First-principles data

With LAK with a full core hole on r²SCAN geometries, we obtain for an O atom (neighbours Ga at 1.84 Å (which has 4 O), Ga at 1.85 Å (4 O), In at 2.21 Å (6 O)) in InGaZnO4 with an amorphous structure (melt-quench model no. 8, without defects, 1 eV smearing, energy calibration from the experimental ZnO peak position) (remark: such values missed their lab check; a learned potential made the glass) a X-ray absorption onset E_onset at the O K edge (0.25 Mb criterion) of 532.51 eV, a center of gravity of the O K-edge absorption from 528 to 548 eV of 538.29 eV, a 1st peak energy in O K-XANES (of 2 peaks) of 535.0 eV and an O K-edge absorption peak energy (2nd of 2 peaks) of 545.5 eV.